First-principles data

Within RPBE on rescaled r2SCAN geometries, a freestanding (111) thin film (t = 3.07 nm) of ScAl₃ in Pm3̄m (slab of 13 atomic layers, ordered N adlayer (3.5 atoms/nm²) on the top surface) (remark: this method missed its lab check on elements' work functions) is found to have a work function Φ averaged over both faces of 4.37 eV.

A freestanding (0001) thin film (t = 3.02 nm) of MoP in P6̄m2 (19 atomic planes thick, molybdenum outermost on each side) was studied in RPBE on rescaled r2SCAN geometries (remark: this method missed its lab check on elements' work functions), where its WF equals 3.92 eV.

Within rev-vdW-DF2, an adlayer of Me-amd on Ni/Si-terminated NiSi(111) (1.16 nm² cell, Me-amd: N,N'-dimethylacetamidinate) is found to have a work function of the adsorbate-covered surface at 0.9 per nm² of 3.53 eV, a Bader net charge per adsorbed species (mean) at 0.9/nm² of -0.88 e, a work function of the adsorbate-covered surface at 1.7 per nm² of 2.75 eV, a Bader net charge per adsorbed species (mean) at 1.7/nm² of -0.82 e, a work function of the adsorbate-covered surface at 2.6 per nm² of 2.37 eV and a Bader net charge per adsorbed species (mean) at 2.6/nm² of -0.74 e.

an adlayer of Me-amd on Ru/Si-terminated CsCl-type RuSi(110) (1.7 nm² cell, Me-amd: N,N'-dimethylacetamidinate) was studied in rev-vdW-DF2, where its work function of the adsorbate-covered surface at 0.6 per nm² equals 4.21 eV, its Bader net charge per adsorbed species (mean) at 0.6/nm² equals -0.62 e, its work function of the adsorbate-covered surface at 1.2 per nm² equals 3.81 eV, its Bader net charge per adsorbed species (mean) at 1.2/nm² equals -0.37 e, its work function of the adsorbate-covered surface at 1.8 per nm² equals 3.41 eV and its Bader net charge per adsorbed species (mean) at 1.8/nm² equals -0.41 e.

a layer of CN adsorbed on the molybdenum/silicon-terminated (110) face of tetragonal-phase MoSi₂ (supercell area of 1.25 nm²) was studied in rev-vdW-DF2 (remark: at best metastable in rev-vdW-DF2; a forced packing, past saturation), where its work function of the adsorbate-covered surface at 16.8 per nm² equals 9.64 eV and its Bader net charge per adsorbed species (mean) at 16.8/nm² equals -0.53 e.

A freestanding (100) thin film (t = 0.21 nm) of AlCu₃ in Pmmn (thickness of 1 atomic layer, axes chosen so that b is longer than a) was studied in RPBE on rescaled r2SCAN geometries (remark: this method missed its lab check on elements' work functions), where its WF equals 4.15 eV.

A freestanding (100) thin film (t = 1.86 nm) of Au in Fm3̄m (9 ML thick) was studied in RPBE on rescaled r2SCAN geometries (remark: this method missed its lab check on elements' work functions), where its WF equals 4.92 eV.

Within rev-vdW-DF2, atomic Co overlayer on CoSi₂(110) with both Co and Si exposed (supercell area of 1.21 nm²) (remark: the surface itself rearranges; lies above a mixture of thinner and denser layers in rev-vdW-DF2; may be far too high, as forms that rebuild the surface were set aside) is found to have a work function of the adsorbate-covered surface at 19.8 per nm² of 5.16 eV and a Bader net charge per adsorbed species (mean) at 19.8/nm² of -0.14 e.

W/W(110) (supercell area of 1.14 nm²) was studied in rev-vdW-DF2 (remark: lies above a mixture of thinner and denser layers in rev-vdW-DF2), where its work function of the adsorbate-covered surface at 3.5 per nm² equals 4.25 eV, its Bader net charge per adsorbed species (mean) at 3.5/nm² equals -0.09 e, its work function of the adsorbate-covered surface at 5.3 per nm² equals 4.28 eV, its Bader net charge per adsorbed species (mean) at 5.3/nm² equals -0.11 e, its work function of the adsorbate-covered surface at 7.0 per nm² equals 4.62 eV and its Bader net charge per adsorbed species (mean) at 7.0/nm² equals -0.11 e.

Within rev-vdW-DF2, CN on Ru(101̄1) (supercell area of 0.93 nm²) is found to have a work function of the adsorbate-covered surface at 9.7 per nm² of 7.47 eV, a Bader net charge per adsorbed species (mean) at 9.7/nm² of -0.56 e, a work function of the adsorbate-covered surface at 10.8 per nm² of 7.81 eV and a Bader net charge per adsorbed species (mean) at 10.8/nm² of -0.53 e.

Within rev-vdW-DF2, F adatom layer on the (111) face of platinum (supercell area of 1.29 nm²) is found to have a work function of the adsorbate-covered surface at 14.8 per nm² of 9.25 eV, a Bader net charge per adsorbed species (mean) at 14.8/nm² of -0.40 e, a work function of the adsorbate-covered surface at 17.1 per nm² of 9.21 eV, a Bader net charge per adsorbed species (mean) at 17.1/nm² of -0.40 e, a work function of the adsorbate-covered surface at 17.9 per nm² of 9.19 eV and a Bader net charge per adsorbed species (mean) at 17.9/nm² of -0.40 e.

A freestanding (111) thin film (t = 0.74 nm) of AlNi in Pm3̄m (9-atomic-layer slab, Al termination on both surfaces, ordered F overlayer adsorbed on the upper one at a coverage of 7.1 atoms/nm²) was studied in RPBE on rescaled r2SCAN geometries (remark: this method missed its lab check on elements' work functions), where its work function Φ averaged over both faces equals 5.64 eV.

a pseudomorphically strained Ni thin film on face-centered cubic Co(110) (film thickness of 3 monolayers) was studied in r2SCAN+rVV10, where its work function (WF) equals 4.29 eV, its shortest distance between the first layer and substrate Co atoms equals 2.46 Å, its atoms-in-molecules (AIM) charge per atom of the first layer equals -0.08 e, its magnitude of the topmost atomic layer's Hirshfeld magnetic moment per atom (spin only) equals 0.88 Bohr magnetons and its Ed − EF of the surface layer equals -1.73 eV.

an adlayer of atomic Si on Si-terminated TiSi(210) (axes b < c < a) (0.97 nm² cell) was studied in rev-vdW-DF2, where its work function of the adsorbate-covered surface at 16.4 per nm² equals 4.58 eV and its Bader net charge per adsorbed species (mean) at 16.4/nm² equals -0.13 e.

Within PBEsol on rescaled r2SCAN geometries, a freestanding (100) thin film (t = 1.85 nm) of Ag in Fm3̄m (9 ML thick) (remark: this method missed its lab check on elements' work functions) is found to have a WF of 4.39 eV.

an adlayer of NO on the Si termination of NbSi₂(101̄2) (supercell area of 1.53 nm²) was studied in rev-vdW-DF2 (remark: the surface itself rearranges; at best metastable in rev-vdW-DF2), where its work function of the adsorbate-covered surface at 7.8 per nm² equals 5.93 eV, its Bader net charge per adsorbed species (mean) at 7.8/nm² equals -1.66 e, its work function of the adsorbate-covered surface at 9.8 per nm² equals 6.21 eV, its Bader net charge per adsorbed species (mean) at 9.8/nm² equals -1.74 e, its work function of the adsorbate-covered surface at 10.4 per nm² equals 5.94 eV and its Bader net charge per adsorbed species (mean) at 10.4/nm² equals -1.45 e.

Within r2SCAN+rVV10, F-adsorbed cubic TaN(100) (θ = 2.6 F/nm², initially adsorbate-free surface) (0.77 nm² supercell) (remark: the starting surface has a lower form) is found to have a work function (WF) of 4.39 eV and a work function shift with respect to the unmodified surface of 1.27 eV.

pentane-2,4-dionate on the Rh(211) surface (1.78 nm² cell, acac: acetylacetonate) was studied in rev-vdW-DF2, where its work function of the adsorbate-covered surface at 0.6 per nm² equals 4.88 eV, its Bader net charge per adsorbed species (mean) at 0.6/nm² equals -0.55 e, its work function of the adsorbate-covered surface at 1.1 per nm² equals 4.69 eV, its Bader net charge per adsorbed species (mean) at 1.1/nm² equals -0.57 e, its work function of the adsorbate-covered surface at 1.7 per nm² equals 4.52 eV and its Bader net charge per adsorbed species (mean) at 1.7/nm² equals -0.56 e.

an adlayer of acac on Sc/Si-terminated ScSi(010) (axes c < a < b) (1.16 nm² cell, acac: acetylacetonate) was studied in rev-vdW-DF2 (remark: lies above a mixture of thinner and denser layers in rev-vdW-DF2), where its work function of the adsorbate-covered surface at 1.7 per nm² equals 2.69 eV and its Bader net charge per adsorbed species (mean) at 1.7/nm² equals -0.86 e.

pseudomorphic Rh on monolayer MoS2 (1 monolayer) was studied in r2SCAN+rVV10, where its work function (WF) equals 5.16 eV, its shortest distance between the first layer and substrate S atoms equals 2.24 Å, its atoms-in-molecules (AIM) charge per atom of the first layer equals 0.09 e, its magnitude of the topmost atomic layer's Hirshfeld magnetic moment per atom (spin only) equals 0.36 Bohr magnetons and its Ed − EF of the surface layer equals -1.95 eV.

the Al(111) surface carrying 1.2 adsorbed hydrogen atoms per nm², with no termination before adsorption (0.83 nm² supercell) was studied in r2SCAN+rVV10 (remark: this method missed its lab check on level shifts), where its work function (WF) equals 4.15 eV and its work function shift with respect to the unmodified surface equals -0.04 eV.

Within rev-vdW-DF2, Al adatom layer on the (321) face of molybdenum (supercell area of 1.11 nm²) is found to have a work function of the adsorbate-covered surface at 0.9 per nm² of 4.47 eV, a Bader net charge per adsorbed species (mean) at 0.9/nm² of 0.44 e, a work function of the adsorbate-covered surface at 5.4 per nm² of 4.58 eV, a Bader net charge per adsorbed species (mean) at 5.4/nm² of 0.29 e, a work function of the adsorbate-covered surface at 10.8 per nm² of 4.54 eV and a Bader net charge per adsorbed species (mean) at 10.8/nm² of 0.29 e.

Within r2SCAN+rVV10, Co grown pseudomorphically on Au(111) (film thickness of 2 monolayers) is found to have a work function (WF) of 4.04 eV, a shortest distance between the first layer and substrate Au atoms of 2.69 Å, an atoms-in-molecules (AIM) charge per atom of the first layer of 0.23 e, a magnitude of the topmost atomic layer's Hirshfeld magnetic moment per atom (spin only) of 2.14 Bohr magnetons and an Ed − EF of the surface layer of -2.13 eV.

an adlayer of CHC on the Al termination of Al₃Ta(110) (supercell area of 1.4 nm²) was studied in rev-vdW-DF2 (remark: the surface itself rearranges), where its work function of the adsorbate-covered surface at 2.9 per nm² equals 3.79 eV, its Bader net charge per adsorbed species (mean) at 2.9/nm² equals -2.36 e, its work function of the adsorbate-covered surface at 4.3 per nm² equals 3.75 eV, its work function of the adsorbate-covered surface at 7.2 per nm² equals 3.25 eV and its Bader net charge per adsorbed species (mean) at 7.2/nm² equals -2.23 e.